[r²SCAN+rVV10] K9Hg5TlTe5 (P1): shear modulus = 8 GPa, Young's modulus = 22 GPa
[r2SCAN] HfZr4Ge3 (I4/mcm): shear modulus = 59 GPa, Young's modulus = 154 GPa
[r2SCAN] Al24SnGe4TcO48 (C2): shear modulus = 104 GPa, Young's modulus = 264 GPa
[r2SCAN] Li7Zr16N24 (Pmmm): shear modulus = 114 GPa, Young's modulus = 283 GPa